Calculated properties

Crystal  Method  Interatomic distance R(Ir-Si) of the newly created bond in the first product [Å]  Mayer bond index for the Ir-Si bond formed in the first product  q_Hirshfeld(Ir) in product 1 [e]  Interatomic distance R(H-Cl) of the newly created bond in the second product [Å]  MBO of the newly formed H–Cl bond in product 2
the gas-phase silylation IrCl(CO)3 + SiHCl3 → Ir(SiCl3)(CO)3 + HCl  ωB97X-D3(BJ)  2.40  0.79  -0.09  1.28  0.99